Calculated properties

At the GGA-PBEsol level, the band of the rock of CH3 bonded to O (2 modes per cell) at the reacting site after the step O-H* + SiMe3(OMe) → O-SiMe2(OMe)* + CH4 on hydroxylated α-cristobalite SiO₂(101) (single silanols, 4.9 OH/nm²) (simulation cell of 1.6 nm²) (remark: not checked against measurements; the product may have lower forms) shows an infrared intensity (per cell, field normal to the surface) of 3.0 km/mol.
At the r2SCAN+rVV10 level, the band of the antisymmetric Hf-N stretch of N bonded to two C and Hf (mixed with the N-C stretch of CH2 bonded to C and N; rock of CH3 bonded to N; one mode per cell) at the reacting site after the step O-H* + Hf(NEtMe)4 → O-Hf(NEtMe)3* + HNEtMe on (OH + H)/Ge(100)-(2×1) with one pair on every dimer and all pairs oriented alike along the row (simulation cell of 1.3 nm²) (remark: not checked against measurements; the product may have lower forms) shows an infrared intensity (per cell, field normal to the surface) of 0.2 km/mol.
At the GGA-PBEsol level, the band of the Ge-H stretch of GeH bonded to Ge and two Si (one mode per cell) at the reacting site before the step Si-H* + Hf(NEtMe)4 → Si-Hf(NEtMe)3* + HNEtMe on Si0.5Ge0.5(100)-(2×1), with one H on each dimer atom (1.2 nm² cell) (remark: not checked against measurements; one random arrangement of the alloy; rough, from few k-points) shows an infrared intensity (per cell, summed over both in-plane directions) of 25 km/mol.
At the GGA-PBEsol level, the band of the N-C stretch of CH3 bonded to N (mixed with the C-C stretch of CH3 bonded to C; the lower in wavenumber of 2 such; 3 modes per cell) at the reacting site after the step Hf(NEtMe)4 → Hf(NEtMe)3* + NEtMe* on clean Si(100)-p(2×2) with buckled dimers (simulation cell of 1.2 nm²) (remark: not checked against measurements; the product may have lower forms; rough, from few k-points) shows an infrared intensity (per cell, summed over both in-plane directions) of 330 km/mol.
According to GGA-PBEsol, the band of the O-H stretch of OH bonded to two Al (the lower in wavenumber of 2 such; one mode per cell) at the reacting site before the step O-H* + Si(nPr)Cl3 → O-Si(nPr)Cl2* + HCl on OH-terminated α-Al₂O₃(0001) with 15.3 bridging OH nm⁻² (simulation cell of 1.4 nm²) (remark: not checked against measurements; rough, from few k-points) has an infrared intensity (per cell, summed over both in-plane directions) of 27 km/mol.
According to GGA-PBEsol, the band of the Mo-O stretch of O bonded to La and Mo (one mode per cell) at the reacting site after the step O-H* + MoO2Cl2 → O-MoO2Cl* + HCl on hydroxylated h-La₂O₃(0001) slab carrying 10.0 OH groups per nm² (simulation cell of 1.2 nm²) (remark: not checked against measurements; one of several forms of this termination; the product may have lower forms; rough, from few k-points) has an infrared intensity (per cell, summed over both in-plane directions) of 270 km/mol.
At the rev-vdW-DF2 level, the band of the antisymmetric deformation of CH3 bonded to two Rh (the lower in wavenumber of 2 such; one mode per cell) at the reacting site after the step AlMe3 → AlMe2* + Me* on bare Rh(111) surface (simulation cell of 1.0 nm²) (remark: not checked against measurements; the product may have lower forms) shows an infrared intensity (per cell, field normal to the surface) of 0.0 km/mol.
At the r2SCAN+rVV10 level, the band of the Ru-C stretch of C bonded to O and Ru (one mode per cell) at the reacting site after the step CoCp(CO)2 → Co(C5H5)(CO)* + CO* on bare Ru(0001) surface (simulation cell of 1.0 nm²) (remark: not checked against measurements; the product may have lower forms) shows an infrared intensity (per cell, field normal to the surface) of 1.7 km/mol.
At the GGA-PBEsol level, the band of the rock of CH3 bonded to C (mixed with the rock of CH2 bonded to C and O; the 3rd highest in wavenumber of 3 such; 4 modes per cell) at the reacting site after the step O-H* + Si(OEt)4 → O-Si(OEt)3* + EtOH on a-InGaZnO₄ with 6.9 surface OH sites per nm² (simulation cell of 1.2 nm²) (remark: not checked against measurements; one small patch, and a learned potential made the glass; the product may have lower forms) shows an infrared intensity (per cell, field normal to the surface) of 7.6 km/mol.
At the r2SCAN+rVV10 level, the band of the O-H stretch of hydrogen-bonded OH bonded to Ti (the higher in wavenumber of 2 such; one mode per cell) on anatase (001) surface of TiO₂, hydroxylated with 4.7 terminal OH per nm² (simulation cell of 1.3 nm²) (remark: not checked against measurements; the real surface's full reconstruction is left out) shows an infrared intensity (per cell, field normal to the surface) of 9.4 km/mol.
According to rev-vdW-DF2, the band of the skeletal bend at Si bonded to three C and three Mo (mixed with the Mo-C stretch of CH3 bonded to Mo and Si; symmetric Mo-Si stretch of Si bonded to three C and three Mo; one mode per cell) at the reacting site after the step SiMe3(NMe2) → SiMe3* + NMe2* on bare Mo(110) surface (simulation cell of 1.1 nm²) (remark: not checked against measurements; the product may have lower forms) has an infrared intensity (per cell, field normal to the surface) of 5.0 km/mol.
At the rev-vdW-DF2 level, the band of the Cu-S stretch of S bonded to C and two Cu (mixed with the skeletal bend at S bonded to C and two Cu; skeletal bend at CH2 bonded to C and S; one mode per cell) at the reacting site after the step EtSH → SEt* + H* (EtSH dissociates at a bond to H) on bare Cu(111) surface (simulation cell of 0.9 nm²) (remark: not checked against measurements; the product may have lower forms) shows an infrared intensity (per cell, field normal to the surface) of 1.2 km/mol.